Computed values

Si(100)(2×1) with two H atoms per dimer (one on each Si), etch step (*Si)2(*SiH)SiH + F2(g) → (*Si)(*SiH)SiHF + *SiF (F2 breaking the Si-Si back bond; doped with P; P in place of a subsurface Si, two bonds from the site), in-plane cell area of 1.18 nm² by HSE06-D3(BJ)//r²SCAN+rVV10 (remark: for very heavy doping, and the dopant's effect is uncertain by about 0.1 eV; its electronic state is in doubt; its k-points omit Γ, so the gap may be too wide) => calculated gap between the highest occupied and lowest unoccupied levels of the thin slab, surface states included, after the step and loss of any gaseous product 0.22 eV, position of the slab's highest occupied electronic level after the step and loss of any gaseous product (vacuum level set to zero) -3.80 eV, vacuum-referenced energy of the slab's lowest unoccupied state after reaction and desorption of any volatile product -3.58 eV
CHOH on F-precovered Ru(0001) (11.8 F/nm²), A = 1.02 nm² by optB88-vdW//rev-vdW-DF2 (remark: the same calculation in rev-vdW-DF2 missed its lab check on clean surfaces) => ΔE$_f$ (vs. CH$_4$(g), H$_2$O(g), H$_2$(g)) 1.34 eV
bixbyite yttrium oxide, substitutional Zn on the Y site, Y site in a shell of 6 O, mean radius 2.28 Å, charge states -1 and -2 with net moments of 0 μB and 1 μB respectively by DD-r²SCAN (remark: it has rearranged away from the named sites; one charge is never the lowest (negative U); one vibration describes it poorly; the host also self-traps holes; such values missed their lab check) => luminescence band width at 0 K for capture of a hole by the defect with charge -2 0.50 eV
Si$_{0.5}$Ge$_{0.5}$(100)(2×1) with two F per dimer (one on each atom), etch step (*Ge)(*Si)SiF2 + H(g) → (*Ge)SiHF2 + *Si• (H• breaking the Si-Si back bond; once the site has reacted with 1 F2), at a site with one Si that starts bonded to F at 1.59, F at 1.59, Si at 2.34 and Ge at 2.38 Å, whose 2.34 Å bond breaks, 1.22 nm² cell by r²SCAN+rVV10 (remark: not checked against measurements; one random arrangement of the alloy) => product energy relative to the separated reactants -1.36 eV
sphalerite-type cadmium telluride, substitutional In on the Cd site complexed with H in an interstitial position, 0 charge state, C_3v configuration by RPBE at r²SCAN's lattice => H–In bond length at the defect (64-site supercell, single k-point) 1.791 Å
amorphous In-Ga-Zn oxide (In:Ga:Zn = 3:2:1), O atom (bonded to 2 In and 1 Ga; 3.12 Å from the defect) at an O vacancy (charge 0; the missing O was bonded to 3 In and 1 Ga; nearest metals In at 1.9 Å, In at 2.1 Å, In at 2.4 Å, Ga at 2.4 Å and Ga at 3.7 Å) by LAK on r²SCAN geometries (remark: such values missed their lab check; a learned potential made the glass; it may ionize in a larger cell) => C_Q(¹⁷O) 4.82 MHz
germanium (#227), Ag interstitial at the Lomer dislocation, Burgers vector 1/2⟨110⟩, line along ⟨110⟩, glide plane (001), core structure: 5/7 ring, one defect per 16.1 Å of line by HSE06 on r²SCAN geometries (remark: the same calculation in r2SCAN missed its lab check in Si; an electronic state is unsure; the crystal between the cell's cores is strongly sheared) => binding energy to the dislocation (positive = attractive) at a Fermi level 0.05 eV above the VBM 1.11 eV, binding energy to the dislocation (positive = attractive) at a Fermi level 0.14 eV above the VBM 1.11 eV
amorphous In-Zn mixed oxide with a molar In-to-Zn ratio of 1:2, O atom (bonded to 2 In and 2 Zn; 3.85 Å from the defect) at interstitial H (charge -1; as H on metal; nearest metals Zn at 1.7 Å, Zn at 1.8 Å, In at 2.9 Å, Zn at 3.0 Å and Zn at 3.2 Å) by r²SCAN (remark: not checked against measurements; a learned potential made the glass; usually not the lowest form at this charge; without the cell's charged background, about 0.2 eV higher per unit of positive charge; with the core hole its sign may differ) => ΔE$_B$(O 1s, initial state) with respect to the pristine-film O average -0.13 eV, defect-induced initial-state shift in the O 1s binding energy of the same atom 0.04 eV
one S atom on freestanding h-BN monolayer with a V_B defect having its 3 rim sites occupied by substitutional O by transition-state theory on rev-vdW-DF2 on r²SCAN+rVV10 geometries (remark: not checked against measurements; bonds of the sheet break open; the atom probably desorbs more easily than it passes; rough, by a factor of ten or more; no tunnelling) => log10 of the rate constant in s⁻¹ for crossing the barrier through the sheet from the landing site at 25 °C -28.0, log10 of the rate constant in s⁻¹ for crossing the barrier through the sheet from the landing site at 400 °C -5.8
freestanding 1LG, one impact of a neutral 50 eV Ar atom, incidence along the surface normal, impact parameters of 1.10 Å and 1.11 Å with respect to two first-layer C atoms, surface temperature 0 K, depth counted downward from the top host atom by r²SCAN molecular dynamics (remark: one trajectory, not a mean) => E$_k$(projectile) at t = 30.8 fs 3.54 eV, E$_k$(projectile) at t = 50.4 fs 1.20 eV, E$_k$(projectile) at t = 131.9 fs 0.74 eV, E$_k$(projectile) at t = 224 fs 0.87 eV, E$_k$(projectile) at t = 310.5 fs 1.35 eV, E$_k$(projectile) at t = 355.4 fs 1.57 eV
uncovered MgO(100) substrate, one impact of a neutral 15 eV Ar atom, incident along the normal, on a line that passes 1.09 Å from O at the top and 1.11 Å from Mg at the top, slab at 0 K by r²SCAN molecular dynamics (remark: the total energy wasn't well conserved; one trajectory, not a mean) => largest kinetic energy acquired by a recoiling Mg atom of the target 3.32 eV, largest kinetic energy acquired by a recoiling O atom of the target 2.19 eV
La$_2$O$_3$ glass, reaction La-O + H2O → La-OH + H-O of one molecule with one La-O bond, at one 2.39 Å bond selected for low product energy, attacked La coordinated by 6 O, leaving O by 3 La, La–O–La angles of 105° and 106° to the breaking bond by r²SCAN+rVV10 (remark: a learned potential made the glass; other bonds change too; the molecule falls apart with no barrier; the attacked bond doesn't fully break) => ZPE correction to the reaction energy (from the gas-phase molecule and pristine glass) 0.10 eV
a free-standing (100) film of 6 cation layers cut from polar orthorhombic (Pca21) Hf0.5Zr0.5O2, polar axis c, Hf and Zr in alternate planes, with 2 H2O taken up on each face per 26 Å² cell by r²SCAN+rVV10 (remark: not checked against measurements; sensitive to the arrangement of H; the k-mesh can miss a band edge) => electron affinity χ of the negatively poled surface 1.95 eV
amorphous In-Zn mixed oxide with a molar In-to-Zn ratio of 5:1, In atom (bonded to 6 O; 3.87 Å from the defect) at interstitial H (charge -1; as H on metal; nearest metals Zn at 1.8 Å, In at 2.0 Å, In at 3.3 Å, In at 3.3 Å and In at 3.4 Å) by HSE06 on r²SCAN geometries (remark: such values missed their lab check, which had only other elements; a learned potential made the glass; usually not the lowest form at this charge) => nuclear quadrupole interaction constant C_Q(¹¹⁵In) -286 MHz
Ru$_2$Si (#62), isolated [100] nanowire with a diameter of 0.61 nm, made, wire stoichiometry Ru$_8$Si$_4$, 12 atoms in the 1D unit cell by RPBE on rescaled r²SCAN geometries (remark: this method missed its lab check on elements' work functions) => work function Φ 4.43 eV
amorphous In-Ga mixed oxide with a molar In-to-Ga ratio of 1:5, 12 In atoms, sample 3, generated by quenching, no defect introduced by r²SCAN (remark: not checked against measurements; a learned potential made the glass) => mean initial-state In 1s BE shift of the 5 atoms with 5 O nearest neighbors (vs. the overall In mean) 0.13 eV, mean initial-state In 1s BE shift of the 7 atoms with 6 O nearest neighbors (vs. the overall In mean) -0.10 eV